Simulation summary

| compound | space group | system | method | mean atomic volume [Å3/atom] |
|---|---|---|---|---|
| ScAcTeO6 | P312 | +1% uniaxial strain along [0001] | PBEsol+D3(BJ) | 14 |